First-principles data

compound  space group  method  remark  calculated band gap [eV]
CsBaVSe4  Pnma  DFT-HSE06  -  2.06
AlNbO4  I4_1md  r2SCANh  -  3.50
Hg3Te2S  Imm2  DFT-HSE06  without spin-orbit coupling  0.00
Cr2O3F  Amm2  DFT-HSE06  -  0.00
ZnIn3S4  R-3m  DFT-r2SCAN  -  1.24
Rb2AlOHF5  P2  DFT-HSE06  -  7.18
LiYCd2Te4  P3m1  DD-r2SCANH with spin-orbit coupling  -  1.31
Po2Te3  C2/m  r2SCAN+rVV10  -  0.00